DFT results

Formula  Space group  Case  Theory  Remark  Result
amorphous oxide with a metal composition of In:Ga:Zn = 2:1:2  -  O atom (bonded to 2 In and 1 Zn; 3.24 Å from the defect) at an O vacancy (charge 0; the missing O was bonded to 1 In, 1 Ga and 1 Zn; nearest metals Zn at 1.7 Å, In at 1.8 Å, Ga at 2.4 Å, Zn at 2.9 Å and In at 3.2 Å)  r2SCAN meta-GGA  not checked against measurements; a learned potential made the glass; with the core hole its sign may differ  initial-state O 1s binding-energy shift (relative to its element's mean in the defect-free film) -0.40 eV; initial-state O 1s binding-energy shift (relative to the same atom without the defect) 0.10 eV
second transition state in the aqueous cleavage of the Si-Si bond of Si(OH)2F-SiH3 (a cluster model of silicon) by HF  -  3 further explicit waters, etchant at 1 mol/L, associative path; at this point: Si-Si breaks and 3 H transfers  B3LYP-D4/C-PCM  -  Si-Si distance (bond to the leaving group) 3.275 Å; magnitude of the imaginary frequency 168 cm-1
polar Pca2₁ phase of ZrO2 with 6.25 cat.% Si  -  unstressed, a single quasi-random Zr30Si2O64 supercell, uniform P reversal in which polar and spacer layers trade places  r²SCAN+rVV10  -  volume per cation site (at the transition state) 33.83 Å³; calculated band gap (at the transition state) 4.36 eV
a-MoO3 surface (4.1 OH nm⁻²) representing the native oxide of molybdenum  -  reaction [C4H9S]* + MoO2Cl2 → Cl* + [C4H9S]MoO2Cl at a full inhibitor layer of butanethiol (bound by BuSH + OH* → C4H9S* + H2O; 4.1 per nm²), less one molecule per cell,, 1.46 nm² supercell  rev-vdW-DF2//r²SCAN+rVV10  not checked against measurements; from a constrained structure, not a true saddle; one patch of a glass that a learned potential made  transition-state energy (relative to the separated reactants) 0.35 eV; activation barrier (from the adsorbed state) 1.17 eV
HfN  Fm-3m  dissolved Si, rich limits set by the pure elements or spontaneous vacancies, ignoring other compounds  optB86b-vdW on r²SCAN geometries  not checked against measurements  equilibrium activation energy of diffusion as an interstitial, from its most stable site (Hf-rich) 8.00 eV; equilibrium activation energy of diffusion as an interstitial, from its most stable site (N-rich) 7.78 eV
Ti in place of one Sc atom 4.9 Å below the Al/Sc-terminated Al3Sc(111) surface  -  -  r²SCAN+rVV10 on rescaled rev-vdW-DF2 geometries  the same calculation in rev-vdW-DF2 missed its lab check on pure metals  substitution energy (Ti taken from solid Ti, Sc returned to solid Sc) 0.25 eV
amorphous oxide with a metal composition of In:Ga:Zn = 1:3:2  -  Ga atom (bonded to 4 O at 1.84 to 1.93 Å), defect-free quenched configuration #2  r²SCAN with semicore states  such values missed their lab check; a learned potential made the glass  quadrupole coupling C_Q of ⁷¹Ga 17.5 MHz
GaN with 33.3% cation-site Y doping in the layered-hexagonal (h-BN-type) phase, layers held planar  -  lattice-matched in plane to wurtzite (0001), biaxially strained by +2%, one SQS supercell (Ga32Y16N48)  DFT (PBEsol)  not checked against measurements  energy relative to the wurtzite film 232.5 meV per formula unit
transition state of the gas-phase abstraction SiH(N(CH3)2)3 + OH → Si(N(CH3)2)3 + H2O  -  on the doublet surface  ωB97X-D3(BJ)  -  Si-H distance (breaking bond) 1.52 Å; Si-H Mayer bond order (breaking bond) 0.86; O-H distance (forming bond) 1.74 Å; O-H Mayer bond order (forming bond) 0.15
lithium–tantalum neutral-atom pair in isolation  -  lowest electronic state found, relative to the separated-atom limit  scalar-relativistic Hartree-Fock  not checked against measurements  interaction energy (0.4 Å apart) 689.7 eV; interaction energy (0.45 Å apart) 496.4 eV; interaction energy (0.5 Å apart) 364.0 eV; interaction energy (0.6 Å apart) 206.7 eV
N,N-dimethylsilylamine adsorbed on clean Cu(111)  -  not dissociated, surface concentration 1.14E14 cm-2  r²SCAN+rVV10  this method missed its lab check  adsorption energy (negative if bound) -1.26 eV
initially bare Ir(111), after adsorbing 5.2 N per nm²  -  reaction 1/2 N2(g) → N(surface), 0.76 nm² cell  rev-vdW-DF2//r²SCAN+rVV10  r2SCAN+rVV10 missed its lab check  mean reaction energy (from zero up to this coverage) -0.11 eV; mean reaction energy (from 3.9 per nm² up to this coverage) 0.03 eV
hydroxylated monoclinic ZrO2(-111), with 4.5 bridging OH per nm²  -  reaction O-[C3H9Si]* + Hf(NMe2)4 → O-Hf(NMe2)3* + [C3H9Si]NMe2 (Hf(NMe2)4 = tetrakis(dimethylamido)hafnium) at a full inhibitor layer of (dimethylamino)trimethylsilane (bound by SiMe3(NMe2) + H* → SiC3H9* + C2H7N; 3.0 per nm²), 1.33 nm² cell, gas at 10 Pa  transition-state theory on rev-vdW-DF2//r²SCAN+rVV10  not checked against measurements; from a constrained structure, not a true saddle; the final products' energy is unknown; with estimated vibrations  log10 of the net rate per site in s⁻¹, ignoring competing reactions (150 °C) -54.3; log10 of the net rate per site in s⁻¹, ignoring competing reactions (250 °C) -45.5; log10 of the net rate per site in s⁻¹, ignoring competing reactions (350 °C) -39.5
single-silanol-terminated (101) surface of α-cristobalite SiO2 with a hydroxyl density of 4.9 nm⁻²  -  etch step (*O)3SnF + HF(g) → (*O)2SnF2···*OH (HF adding across the Sn-O back bond; Sn in place of the reacting Si atom), 1.63 nm² surface cell  HSE06-D3(BJ)//r²SCAN+rVV10  -  calculated gap of the thin slab with its surface states (before the step) 6.20 eV; highest occupied level of the slab (before the step, relative to vacuum) -9.18 eV; lowest unoccupied level of the slab (before the step, relative to vacuum) -2.97 eV; calculated gap of the thin slab with its surface states (at the transition state) 5.94 eV; calculated gap of the thin slab with its surface states (with the products adsorbed) 6.09 eV
iridium–bismuth neutral-atom pair in isolation  -  lowest electronic state found, head-on collision, vs. center-of-mass energy  scalar-relativistic PBE0  not checked against measurements; lacks spin-orbit coupling, which matters here  distance of closest approach (at 1 eV) 1.977 Å; distance of closest approach (at 3 eV) 1.906 Å; distance of closest approach (at 10 eV) 1.763 Å; distance of closest approach (at 30 eV) 1.571 Å; distance of closest approach (at 100 eV) 1.309 Å
an adatom of Ti on free-standing monolayer 1T-HfS2  -  -  r²SCAN+rVV10  not checked against measurements  formation energy when neutral (from hcp Ti) 0.68 eV
InGaZnO4  P2/m  Sn on Ga's site next to interstitial O, Ga and Zn ordered in rows, charge 0, spin 1/2, about C1 symmetry, nucleus: Sn with 6 O at 2.00 to 2.21 Å, part of the defect, 3.9 Å from the atom with the most spin  HSE06 hybrid DFT  this charge is never the stable one; the isotropic part lacks core polarization  isotropic ¹¹⁹Sn hyperfine coupling a 126 MHz; axial ¹¹⁹Sn hyperfine coupling b (A∥ = a + 2b) -4.48 MHz
amorphous oxide with a metal composition of In:Ga:Zn = 4:2:3  -  O atom (bonded to 2 In and 2 Ga; 3.32 Å from the defect) at interstitial H (charge -1; as H on metal; nearest metals In at 1.8 Å, In at 2.2 Å, Zn at 2.4 Å, In at 2.5 Å and In at 3.1 Å)  LAK on r²SCAN geometries  such values missed their lab check; a learned potential made the glass; usually not the lowest form at this charge  quadrupole coupling C_Q of ¹⁷O -2.03 MHz
reaction MoF* → Mo* + F* on Mo(110) precovered with 10.7 F per nm²  -  surface cell area 1.12 nm²  rev-vdW-DF2  this method missed its lab check on clean surfaces' barriers; the layer rearranges into a higher form than its reference, and a lower one may exist; the layer has a lower arrangement that the search missed; the saddle has no imaginary mode on a rigid slab  activation barrier from the adsorbed reactant 0.48 eV; reverse activation barrier from the separately adsorbed products 0.34 eV
the gas-phase dissociation Co(CO)(NO)(N2) → Co(CO)(NO) + N2  -  -  r²SCAN-D4//ωB97X-D3(BJ)  not checked against measurements  bond dissociation energy at 0 K 0.97 eV
Si(110) with adsorbed H covering the rest of the surface  -  band of the Si-H stretch of SiH bonded to Ge and two Si (one mode per cell) at the reacting site before the step SiH4(g) → SiH3* + H* (at two bonded surface atoms (bare Ge and bare Ge)), cell area 1.3 nm²  DFT (PBEsol)  -  harmonic wavenumber 2061 cm-1
rock-salt TiN  Fm-3m, cubic  N monovacancy  r2SCAN meta-GGA  not checked against measurements  relaxation volume -0.5 Å³; slope of the formation energy with tensile biaxial strain in the (001) plane 14 meV/%; slope of the formation energy with tensile strain under uniaxial stress along [100] 6 meV/%
pristine Pt(111)  -  reaction MoCl5 → MoCl4* + Cl* at a full inhibitor layer of ethanol (bound by EtOH → C2H5O* + ½ H2; 4.2 per nm²), 1.67 nm² supercell  r²SCAN+rVV10  not checked against measurements; the reference layer relaxed to a lower form  reaction energy (from the separated reactants to the adsorbed products) -1.36 eV
amorphous HfO2 with 6.7 OH per nm²  -  tetrakis(dimethylamido)hafnium adsorbed on a full inhibitor layer of benzenethiol (bound by PhSH + OH* → C6H5S* + H2O; 4.2 per nm²), 1.19 nm² cell, gas at 10 Pa  transition-state theory on rev-vdW-DF2//r²SCAN+rVV10  not checked against measurements; one patch of a glass that a learned potential made; with estimated vibrations  log10 of the equilibrium fractional coverage by the intact molecule, ignoring reactions (250 °C) -9.5
the reaction Al(CH3CH(CH2)CH3)F2* → AlF2* + CH3CH(CH2)CH3* on Al-terminated RuAl(100)  -  -  RPBE//rev-vdW-DF2  -  activation barrier from the adsorbed reactant 1.32 eV; energy of the transition state relative to the gas-phase reactant -0.28 eV
[Zn(NO2)(H2O)4]⁺ dissolved in water  -  distorted octahedral, singlet, ligand bound by 2 O; ligand, in any protonation state: nitrite  ωB97M-V/SMD//B3LYP-D4 with no outer waters  -  HOMO energy -10.199 eV; LUMO energy (may be a diffuse state) 0.422 eV; continuum solvation energy -397.3 kJ/mol; dipole moment (about the center of mass) 16.43 D
hydroxylated α-Al2O3(0001), with 15.3 bridging OH per nm²  -  Cl atom (in Cl2Zr; bonded to Zr; accepting an H bond from O) of the adsorbed product of the step O-H* + O-ZrCl3* → (O)2ZrCl2* + HCl (earlier: ZrCl4 binds at O-H and loses Cl as HCl), coverage 0.73 per nm²  PBEsol ΔSCF on r²SCAN+rVV10 geometries  not checked against measurements; the product may have lower forms  core-level Cl 2p3/2 binding-energy shift (relative to Cl bonded to Zr in gaseous ZrCl4) -3.28 eV
elementary step CH3C(CH2)N* + * → CH3C(CH)N* + H* on Co(0001)  -  -  harmonic transition-state theory on optB88-vdW//rev-vdW-DF2  the same calculation in rev-vdW-DF2 missed its lab check on barriers  log10 of the forward rate constant in s⁻¹ (200 °C) 8.9; log10 of the forward rate constant in s⁻¹ (300 °C) 9.7; log10 of the forward rate constant in s⁻¹ (400 °C) 10.3; log10 of the backward rate constant in s⁻¹ (300 °C, per site at unit coverages) 8.9
gas-phase dissociation (SiMeCl2)2 → CH3SiClSiCl2CH3 + Cl  -  parent molecule: 1,1,2,2-tetrachloro-1,2-dimethyldisilane  PBE0-D3(BJ)//ωB97X-D3(BJ)  not checked against measurements  bond dissociation energy at 0 K 4.61 eV
one Sr atom dissolved in the fluorosilicate dielectric (SiOF) with 7% F  -  averaged over the lowest-energy site in each cell  r²SCAN+rVV10 on r²SCAN geometries  not checked against measurements; the glass is a bond-switching model  transition level above valence band (+2/0) 4.15 eV
the aqueous reaction H2O + H8OSi4 (SMILES O[SiH]1[SiH2][SiH2][SiH2]1) → SiH(OH)2(SiH2SiH2SiH3)  -  undissociated molecules at 1 mol/L in pure water, no explicit solvent  LC-ωPBE-D3(BJ)/SMD//B3LYP-D4  checked against only a few measurements  Gibbs energy of reaction at 25 °C -122.1 kJ/mol
reaction of H3O⁺(aq) with the GaN model cluster Ga(OH)2(H2O)-NHGa(OH)2(H2O) that hydrolyzes the Ga–N bond  -  explicit solvation by 3 extra waters, 1 molar etchant, hydrolytic mechanism  ωB97M-V/C-PCM//B3LYP-D4  this method missed its lab check; the metal has fewer neighbors than in many solids, so may react far more easily than its film; the metal may hold too few waters; ωB97M-V's barriers on metals are below measured ones; forms with a further bridge, which can be much lower, were left out  Gibbs energy barrier at 25 °C (largest rise from the reactants or any minimum reached first) 57.2 kJ/mol; log10 of the Eyring rate per bond in s⁻¹ (25 °C, 1 mol/L of etchant) 2.8